When gaseous RuO2F2 (name: difluorodioxoruthenium) is calculated with ωB97X-D3(BJ), the Ru Hirshfeld charge is 0.96 e, the Hirshfeld charge per O atom is -0.23 e and the Hirshfeld charge per F atom is -0.25 e.
We ran B2GP-PLYP-D3(BJ)//ωB97X-D3(BJ) on the gas-phase dissociative ionization e⁻ + Ir(C5Me5)(CO) → Ir(C5Me5) + CO⁺ + 2 e⁻ (remark: not checked against measurements; a ground state's spin is unsure) and found that its thermodynamic energy threshold E<sub>thr</sub> at 0 K is 17.10 eV.
We ran LAK ΔSCF on r2SCAN geometries on an In atom (neighbours O at 2.05, 2.16, 2.16, 2.21 and 2.38 Å; nearest metal Zn at 3.19 Å; 2.38 Å from the defect) at an O vacancy (charge +2; the missing O was bonded to 3 In and 1 Ga; nearest metals In at 2.0 Å, In at 2.4 Å, In at 2.7 Å, Ga at 2.9 Å and In at 3.2 Å) in In-Ga-Zn oxide (amorphous, 4:2:3 metal atomic ratio) (remark: not checked against measurements; a learned potential made the glass; without the cell's charged background, about 0.2 eV higher per unit of positive charge) and found that its In 3d core-level shift (CLS) from the mean In binding energy in the pristine film is 0.48 eV.
We ran r2SCAN meta-GGA on an O atom (bonded to 1 In, 2 Ga and 1 Zn; 3.04 Å from the defect) at interstitial H (charge -1; as a hydroxyl; nearest metals Zn at 2.5 Å, Zn at 2.6 Å, In at 2.6 Å, In at 2.8 Å and Ga at 2.9 Å) in InGaZnO<sub>4</sub> in the amorphous phase (remark: not checked against measurements; a learned potential made the glass; metals trap two of the electrons, and in HSE06 such forms are almost never as stable as charge +1; includes a lasting rearrangement of the glass; without the cell's charged background, about 0.2 eV higher per unit of positive charge; with the core hole its sign may differ) and found that its initial-state O 1s core-level shift (CLS) from the mean O binding energy in the defect-free film is 0.17 eV and its initial-state ΔBE(O 1s) vs. the same atom without the defect is -0.36 eV.
We ran r2SCAN-D4//ωB97X-D3(BJ) on the gas-phase dissociative ionization e⁻ + SiMe3(nBu) → SiMe2(nBu)⁺ + CH3 + 2 e⁻ (remark: not checked against measurements) and found that its thermodynamic energy threshold E<sub>thr</sub> at 0 K is 9.44 eV.
When a single O<sub>2</sub> molecule interacting with a perfect freestanding hexagonal SiO<sub>2</sub> bilayer (at the transition state for permeation) is calculated with HSE06-D3(BJ) on r2SCAN+rVV10 geometries, the total magnetization is 2 μB and the calculated E<sub>g</sub> at Γ (84-atom periodic sheet) is 4.78 eV.
We ran LAK + Landauer transport on the fcc Rh Σ11 (113)[1-10] symmetric tilt GB with B at the boundary (interstitial site, solute coverage 2.78 atoms/nm²) (remark: the same calculation in r2SCAN missed its lab check on pure metals' clean boundaries; may not be converged) and found that its solute-induced increase in specific grain boundary resistance is 0.034 fΩ m², its area-specific resistance is 0.220 fΩ m², its mean reflection coefficient for electrons is 34.4 % and its G/A (Landauer) is 1.563 ×10¹⁵ S/m².
We ran PBEsol (partly with r2SCAN force constants) + T-matrix and Boltzmann transport on In on Al's site in alpha-Al2O3 (space group R-3c) (charge -2, In relaxed off the site, no free-carrier scattering, 1e20 defects/cm³, 300 K, relaxation-time approximation) (remark: the same calculation in r2SCAN missed its lab check on dopants that give free carriers; the defect's scattering is probably a little low; may not be converged in the phonon mesh) and found that its frequency below which phonons contribute 50% of κ<sub>L</sub> is 4.6 THz and its Λ<sub>ph</sub> at 50% cumulative κ<sub>ph</sub> is 33 nm.
When the gas-phase reaction Al(N(CH3)2)2(iPr-amd) → Al(CH3CH(CH3)NC(CH2)NCH(CH3)CH3)(N(CH3)2) + HN(CH3)2 (iPr-amd: N,N'-diisopropylacetamidinate) is calculated with r2SCAN-D4//PBE0-D3(BJ) (remark: the same calculation in ωB97M-V missed its lab check on main-group barriers; the saddle lies below the separated products), the activation enthalpy of an individual reaction step at 298 K is 157.5 kJ/mol.
When an unsupported (111) nanosheet comprising 5 cationic layers of orthorhombic Pca21-HfO<sub>2</sub> (polar c axis, 2 NH substituting for O per face in a 45 Å² surface cell) is calculated with one-shot HSE06 on r2SCAN+rVV10 orbitals and geometries (remark: not checked against measurements; sensitive to the arrangement of H; the k-mesh can miss a band edge), the electron affinity of the P+ face measured from the bulk E<sub>C</sub> is -0.16 eV and the bulk-based EA of the negatively polarized surface is 1.33 eV.
We ran r2SCAN meta-GGA on an unsupported nanowire of diameter 1.57 nm with its axis along [110], made of cubic Cu (space group Fm-3m, #225) (longitudinal transport at 300 K, 43 atoms per period, from projections onto atom-centered spheres) and found that its ballistic conductance fraction at undercoordinated sites is 47.0 %.
We ran LAK ΔSCF on r2SCAN geometries on an O atom (bonded to 2 W at 2.07 to 2.54 Å and 2 Zr at 2.09 to 2.18 Å; 1.7 Å into the orthorhombic Hf0.5Zr0.5O2 from the electrode's outer plane that the polarization points towards) in a stack of orthorhombic Hf<sub>0.5</sub>Zr<sub>0.5</sub>O<sub>2</sub> capacitor with W(001) electrodes and 6.0 excess oxygen atoms per nm² (remark: atoms' shifts narrowly missed their lab check; one small model of the interface; the stack has a lower, rebuilt form; the shift's zero is unsure by a few tenths of an eV) and found that its O 1s CLS (ref. mean BE in o-Hf<sub>0.5</sub>Zr<sub>0.5</sub>O<sub>2</sub>, 3–5.5 Å away from the metal) is -0.07 eV.
When antipolar orthorhombic (Pbca) HfO2 with uncompensated vacancies on 1.56% of the O sites (stress-free, Hf32O63 cell) is calculated with DFT-LDA (remark: not checked against measurements), the energy relative to the polar orthorhombic Pca2_1 phase is -19.3 meV per formula unit.
When a free-standing (110) slab, 1.12 nm thick, of cubic Mo (space group Im-3m, #229) (5-atomic-layer slab, ordered F adsorption on the top side at a coverage of 7.1 × 10¹⁴ atoms/cm²) is calculated with RPBE on rescaled r2SCAN geometries (remark: not checked against measurements), the E<sub>ads</sub> per F atom (vs. ½ F<sub>2</sub>, negative = exothermic, ZPE excluded) is -3.80 eV.
We ran ωB97X-D3(BJ) on an intermediate of the gas-phase ligand exchange Ta(CH3)3Cl2 + BH3 → TaH(CH3)2Cl2 + BH2CH3 (singlet, with both the old and the new bonds) and found that its relative entropy at 298 K and 1 bar (vs. separated reactants) is -174.5 J/(mol K), its tantalum–boron interatomic distance for the additional bond joining the reactants is 2.55 Å, its bond order (Mayer) of the additional Ta···B bonding interaction between the reactants is 0.32 and its net charge of the first reactant fragment from Hirshfeld population analysis is 0.24 e.
When an N atom (bonded to 2 H and N; donating an H bond to F) of intact adsorbed N2H4 on Si(100)-(2×1), with one F on each dimer atom (coverage 0.85 per nm²) is calculated with HSE06 ΔSCF on r2SCAN+rVV10 geometries (remark: not checked against measurements), the N 1s CLS vs. the N site with 2 H and one N as bonded neighbors in gas-phase N<sub>2</sub>H<sub>4</sub> is 0.49 eV.
When a Si dangling bond (backed by three Si, a centre of the Pb family) near the interface of HfO2/SiO2 on Si(110) (0.9 Å into the Si from interface 1, the upper (110) face of Si against SiO2, total charge 0, reaction: Si• + H2 → Si-H + H) is calculated with r2SCAN+rVV10 + transition-state theory with a kT/h prefactor (remark: one path at one site in one model; the released atom ends up bonded, not free; the same calculation in HSE06 missed its lab check), the decadic logarithm of the forward rate constant in 1/s, corrected for zero-point energy, at 125 °C is -2.0, the decadic logarithm of the forward rate constant in 1/s, corrected for zero-point energy, at 400 °C is 4.3, the log10 of the ZPE-corrected reverse rate constant in s⁻¹ at 125 °C is 3.7 and the log10 of the ZPE-corrected reverse rate constant in s⁻¹ at 400 °C is 7.7.
When the elementary step H<sub>2</sub>O* + Cl* → HCl* + OH* on Ni/Si-terminated NiSi(111) is calculated with rev-vdW-DF2, the d<sub>TS</sub>(O-H), breaking bond is 1.37 Å, the length of the forming H-Cl bond in the transition state is 1.45 Å, the ν<sub>imag</sub> of the transition state (magnitude, slab frozen) is 148 cm⁻¹, the net atomic Bader charges summed over the adsorbate in the transition state is -0.78 e and the ΔZPE‡ (forward) is -0.13 eV.
We ran optB88-vdW//r2SCAN+rVV10 on the reaction AlH3(NMe3) → AlH2(NMe3)* + H* (AlH3(NMe3) = trihydrido(trimethylamine)aluminium) at a full inhibitor layer of aniline (bound by aniline → C6H6N* + ½ H2; 1.9 per nm²), less one molecule per cell, on bare Ru(0001) (1.57 nm² cell) (remark: not checked against measurements) and found that its ΔE<sub>TS</sub> (vs. separated reactants) is -3.44 eV, its activation barrier from the adsorbed state is 0.12 eV, its inhibitor-induced shift in transition-state energy (inhibited minus uninhibited surface, each at its best site) is 0.33 eV and its reaction energy from the separated reactants to the adsorbed products is -3.49 eV.
We ran DD-r2SCAN on manganese on the gallium site in GaN (charge-state-specific ground-state geometry) (remark: not checked against measurements) and found that its lowest principal value of the force dipole tensor at defect charge q = 0 (positive when it dilates the crystal) is -2.1 eV, its median of the three elastic dipole tensor eigenvalues for the defect with charge 0 (positive when the crystal tends to expand) is 4.2 eV and its largest principal value of the elastic dipole tensor in charge state 0 (positive for lattice expansion) is 4.2 eV.
We ran scalar-relativistic PBE0 on the xenon–cesium neutral-atom pair in isolation (ΔE = E<sub>pair</sub> − ΣE_atom, lowest electronic state identified) (remark: not checked against measurements) and found that its interaction energy at a separation of 1.4 Å is 95.11 eV, its interaction energy at a separation of 1.5 Å is 70.68 eV, its interaction energy at a separation of 1.6 Å is 53.37 eV, its interaction energy at a separation of 1.8 Å is 29.99 eV, its interaction energy at a separation of 2 Å is 16.74 eV and its interaction energy at a separation of 2.2 Å is 9.388 eV.
When Al(N(CH<sub>3</sub>)<sub>2</sub>)Br<sub>2</sub>/Al<sub>3</sub>Ti(110) (Al-terminated) is calculated with detailed balance with unit sticking on RPBE//rev-vdW-DF2 (remark: the same calculation in rev-vdW-DF2 missed its lab check on binding energies), the log10 of the rate constant for desorption in s⁻¹ at 200 °C is 5.1, the log10 of the rate constant for desorption in s⁻¹ at 300 °C is 7.4 and the log10 of the rate constant for desorption in s⁻¹ at 400 °C is 8.9.
When a 4-atom Ag cluster on bare MgO(100) (lowest form found, unreacted with the surface) is calculated with r2SCAN+rVV10 (remark: this method missed its lab check), the energy gain per atom on clustering of isolated adatoms (positive if clustering is favorable) is 0.96 eV, the energy cost of splitting off one atom as an isolated adatom is 1.55 eV, the excess energy per atom relative to the bulk metal is 1.46 eV, the E<sub>b</sub>/n relative to isolated gas-phase atoms (positive = bound) is 1.72 eV and the dissociation energy into adsorbed 2-atom and 2-atom clusters is 1.03 eV.
We ran r2SCAN (VASP) on Ag-site Sb at the (111) ISF in cubic Ag (space group Fm-3m, #225) and found that its relaxation volume far from the fault is 8.1 Å³.
We ran rev-vdW-DF2 on r2SCAN+rVV10 geometries on a lone Mn atom on free-standing graphene with a single C vacancy, strained by +2% biaxially (remark: the same calculation in r2SCAN+rVV10 missed its lab check) and found that its E<sub>bind</sub> at the most favourable binding site, free-atom reference, positive when bound is 6.80 eV and its penetration transition-state energy vs. free atom is -4.70 eV.
When the aqueous cleavage of the Si-O bond of Si(OH)-O at a bridgehead of the cage Si(OSiH2O)3SiH (a cluster model of SiO2) by F⁻ (associative attack at 1 molar etchant, with 3 more water molecules included explicitly) is calculated with ωB97M-V/SMD//B3LYP-D4 (remark: this method missed its lab check), the electronic energy change on forming the reactant complex from the isolated reactants is -55.8 kJ/mol, the electronic energy of TS1 (Si–F bond formation) relative to the isolated reactants is -32.5 kJ/mol, the electronic energy of the intermediate adduct with respect to the isolated reactants is -63.9 kJ/mol, the relative electronic energy of TS2 (Si-O scission, separated reactants as zero) is -23.8 kJ/mol and the E<sub>elec</sub>(PC) rel. to isolated reactants is -49.3 kJ/mol.
When wurtzite GaN with Mg on 16.7% of the cation sites and Hf on 16.7% of the cation sites ((0001) film at +2% biaxial strain, one quasi-random Ga32Mg8Hf8N48 cell) is calculated with DFT (PBEsol) (remark: not checked against measurements), the piezoelectrically stiffened longitudinal sound velocity along the c axis is 6.10 km/s.
We ran PBEsol on rescaled r2SCAN geometries on a free-standing (110) slab, 4.05 nm thick, of cubic AlNi (space group Pm-3m, #221) (20-layer slab at 300 K, current in the [001] direction) (remark: not checked against measurements) and found that its ballistic conductance per unit width at E − E<sub>F</sub> = -0.2 eV is 49.9 G₀/nm, its ballistic conductance per unit width at E − E<sub>F</sub> = -0.1 eV is 49.2 G₀/nm, its ballistic conductance per unit width at E − E<sub>F</sub> = +0.1 eV is 47.2 G₀/nm and its ballistic conductance per unit width at E − E<sub>F</sub> = +0.2 eV is 45.9 G₀/nm.
We ran HSE06 hybrid DFT on an O vacancy (charge +1; the missing O was bonded to 1 Ga and 2 Zn; nearest metals Zn at 1.8 Å, Ga at 1.9 Å, Zn at 2.3 Å, Zn at 3.5 Å and Zn at 3.6 Å) in amorphous In-Ga-Zn oxide (In:Ga:Zn = 1:1:4) (remark: not checked against measurements; a learned potential made the glass) and found that its energy above the average of the two neighbouring charge states (positive values indicate a form that is never stable) is 1.07 eV.
We ran HSE06 hybrid DFT on titanium on the silicon site in beta-Si<sub>3</sub>N<sub>4</sub> (charge -2, spin 1, about Cs symmetry, nucleus: Si with 4 N at 1.63 to 1.76 Å, 3.0 Å from the atom with the most spin, mean of 2 alike) and found that its Voronoi spin population of the atom is 0.016 electrons, its spin-up minus spin-down s occupation in the atom's PAW sphere is 0.004 electrons, its site-projected net spin of p character (PAW sphere) is 0.006 electrons and its d-orbital spin population in the atom's PAW sphere is 0.002 electrons.
We ran G₀W₀@r2SCAN + r2SCAN relaxation energies on interstitial Pd in wurtzite AlN (space group P63mc) (remark: a lower state may be missing; less sure for a partly filled d or f shell; a charge may not be stable; an unsure finite-size correction; the host's gap may be too narrow; not converged with the cell's size; not checked against measurements) and found that its (4+/3+) thermodynamic transition level above the valence band edge is 0.06 eV.
We ran RPBE ΔSCF on r2SCAN+rVV10 geometries on a surface Co atom (bonded to 7 Si, and to Ti of the adsorbate; 0.5 Å below the adsorbate-free surface's top heavy atom) beside intact adsorbed TiF4 on bare CoSi2(111), ending in a Si-Co-Si trilayer (coverage 0.91 per nm²) (remark: its lab check passed, but had no case like this) and found that its cobalt 2p3/2 core-electron binding energy shift (ΔCEBE) from the same level in the substrate is 0.19 eV.